formula	space group	system	theory	remark	result
amorphous-phase Ga2O3	-	Ga atom (bonded to 4 O; 3.28 Å from the defect) at interstitial H (charge +1; as a hydroxyl; nearest metals Ga at 2.4 Å, Ga at 2.5 Å, Ga at 2.8 Å, Ga at 3.3 Å and Ga at 3.3 Å)	LAK on r2SCAN geometries	such values missed their lab check; a learned potential made the glass; includes a lasting rearrangement of the glass; the sign means little, as η is near 1	quadrupole coupling C_Q of ⁷¹Ga 27.9 MHz
Si-terminated (021) surface of C49-TiSi2 containing one Al-on-Ti point defect at a depth of 1.3 Å	-	axes a < c < b, Al relaxes off the site	rev-vdW-DF2	this method missed its lab check on pure metals; the real surface would probably be partly covered by its own adatoms; reference state: metastable, as a structure with a displaced host atom lies lower	segregation energy (from the like site 4.5 Å deep, negative if this site is favored) -1.21 eV
SiO2 on Si(001) under 1.5% biaxial tension	-	O atom (bonded to 2 Si at 1.63 Å with an angle of 151°; 6.0 Å from the defect's centre; 5.0 Å into the amorphous SiO2 from the interface) at interstitial H (charge +1; 4.7 Å into the amorphous SiO2 from the interface) in a stack	r2SCAN ΔSCF on HSE06 geometries	atoms' shifts narrowly missed their lab check; one small model of the interface	core-level O 1s binding-energy shift (relative to the mean line inside the amorphous SiO2 without the defect) 0.56 eV
bare molybdenum(110)	-	Mo(CO)6 adsorbed on a full inhibitor layer of C6H6 (bound by C6H6 → C6H5* + ½ H2; 2.6 per nm²), less one molecule per cell,, 1.54 nm² cell, gas at 10 Pa	transition-state theory on r2SCAN+rVV10	not checked against measurements; the adsorbed molecule has taken so much charge that it has all but reacted; with estimated vibrations	log10 of the equilibrium fractional coverage by the intact molecule, ignoring reactions (250 °C) 0.0
H interstitial in amorphous In-Ga-Zn-O (In:Ga:Zn = 2:1:3)	-	162-atom sample no. 1	HSE06	a learned potential made the glass; not checked against measurements; the RPA puts such levels lower in energy	transition level below conduction band (+1/-1, between each charge's most stable site, counting only the hydride at -1) -1.07 eV; transition level below conduction band (+1/-1, between each charge's most stable site) -0.92 eV
a-InGaZnO (In:Ga:Zn = 1:1:2)	-	Zn atom (bonded to 4 O; to 3 O without the defect; 2.80 Å from the defect) at interstitial H (charge -1; as a hydroxyl; nearest metals Zn at 2.4 Å, Zn at 2.5 Å, In at 2.7 Å, Zn at 2.8 Å and Zn at 3.3 Å)	LAK on r2SCAN geometries	such values missed their lab check; a learned potential made the glass; metals trap two of the electrons, and in HSE06 such forms are almost never as stable as charge +1; includes a lasting rearrangement of the glass	quadrupole coupling C_Q of ⁶⁷Zn 27.0 MHz
Ca1 Pb3	Pm-3m, No. 221	r2SCAN structure	LAK + Boltzmann transport with a constant relaxation time	the same calculation in r2SCAN missed its lab check on Hall coefficients for a constant mean free path; the lattice has imaginary phonons at 295 K in one or more functionals	ordinary weak-field Hall coefficient at 295 K (negative if electron-like) -8.78 ×10⁻¹⁰ m³/C
wurtzite AlN with Zn on 25% of the cation sites and Ta on 12.5% of the cation sites	-	stress-free, one quasi-random Al30Zn12Ta6N48 cell, uniform polarization reversal through the layered hexagonal structure	r2SCAN+rVV10	not checked against measurements	switching barrier 161.6 meV per formula unit; energy of the reversed state relative to the start, with the dopants left in place -5.7 meV per formula unit; spontaneous polarization (half the charge switched along c) 127.4 μC/cm²
gas-phase dissociative ionization e⁻ + Ir(C5Me5)(C2H4)2 → Ir(C5Me5)(C2H4)⁺ + C2H4 + 2 e⁻	-	-	PBE0-D3(BJ)//ωB97X-D3(BJ)	not checked against measurements	thermochemical threshold energy at 0 K 8.23 eV
wurtzite AlN(0001) thin-film capacitor with its top and bottom Pt(001) electrodes shorted together	-	8 cation planes thick, fcc Pt strained to fit the film, abrupt single-domain model	RPBE on r2SCAN+rVV10 geometries	not checked against measurements	out-of-plane electric field in the film (negative if it opposes the polarization) 0.9 MV/cm
fragmentation of adsorbed CH3NCN into CH3N and CN adspecies on Si-terminated CoSi2(111)	-	-	optB88-vdW//rev-vdW-DF2	the same calculation in rev-vdW-DF2 missed its lab check	activation barrier from the adsorbed reactant 0.81 eV
an intermediate of the gas-phase ligand exchange Rh(MeCp)(chd) + AlH3 → RhH(chd) + AlH2(MeCp)	-	singlet, with both the old and the new bonds; chd: 1,3-cyclohexadiene	ωB97X-D3(BJ)	-	Al-C distance (bond that the reaction forms) 2.03 Å; Al-C Mayer bond order (bond that the reaction forms) 1.05
ZnSe (zinc(II) selenide)	F-43m, No. 216	extrinsic-type stacking fault on the (111) plane, repeated every 52 Å	HSE06 on r2SCAN geometries	-	computed band gap without the fault 2.420 eV
amorphous Ga-Zn-O with Ga:Zn = 1:2	-	O atom (neighbours Zn at 1.95 Å (which has 3 O), Zn at 1.97 Å (4 O), Zn at 2.07 Å (4 O), Zn at 2.09 Å (4 O); 2.71 Å from the defect) at interstitial H (charge 0; as H on metal; nearest metals Zn at 1.7 Å, Zn at 1.9 Å, Ga at 2.9 Å, Zn at 3.6 Å and Ga at 3.7 Å)	r²SCAN	a learned potential made the glass; the structure isn't a minimum in HSE06; this form is never the stable one in HSE06	isotropic ¹⁷O hyperfine coupling -28.6 MHz; principal ¹⁷O hyperfine value (smallest in size) -8.2 MHz; principal ¹⁷O hyperfine value (middle in size) -8.5 MHz; principal ¹⁷O hyperfine value (largest in size) -69.1 MHz
Al2 Pd1	Fm-3m, No. 225	-	RPBE + Boltzmann transport	the same calculation in r2SCAN missed its lab check	phonon-limited resistivity at 295 K 6.75 μΩ cm; phonon-limited resistivity at 373 K 8.75 μΩ cm; phonon-limited resistivity at 673 K 16.2 μΩ cm
beta-silicon nitride	-	P incorporated on the Si sublattice, net spin 1 μB at charge -2 and 0 μB at charge -3	HSE06 + one-dimensional multiphonon theory	it has rearranged away from the named sites; one charge is never the lowest (negative U); the repulsion is overstated; such values missed their lab check badly, and real capture can be far faster	direct multiphonon capture cross-section at 300 K (electron capture at charge -2) 2.3e-20 cm²; direct multiphonon capture cross-section at 150 K (electron capture at charge -2) 8.1e-22 cm²; direct multiphonon capture cross-section at 450 K (electron capture at charge -2) 1.1e-19 cm²; direct multiphonon capture coefficient at 300 K (electron capture at charge -2) 3.2e-13 cm³/s; activation energy of the capture cross-section near 300 K (electron capture at charge -2) 0.11 eV